First-principles data

Within r2SCAN meta-GGA, an O atom (bonded to 1 In and 2 Ga; 3.48 Å from the defect) at interstitial H (charge -1; as a hydroxyl; nearest metals Ga at 2.4 Å, In at 2.5 Å, In at 2.6 Å, In at 2.8 Å and Ga at 3.0 Å) in amorphous InGaZnO4 of low density (4.75 g/cm³) (remark: not checked against measurements; a learned potential made the glass; it may ionize in a larger cell; metals trap two of the electrons, and in HSE06 such forms are almost never as stable as charge +1; without the cell's charged background, about 0.2 eV higher per unit of positive charge; with the core hole its sign may differ) is found to have an initial-state O 1s binding-energy shift (relative to its element's mean in the defect-free film) of -0.06 eV and an initial-state O 1s binding-energy shift (relative to the same atom without the defect) of -0.17 eV.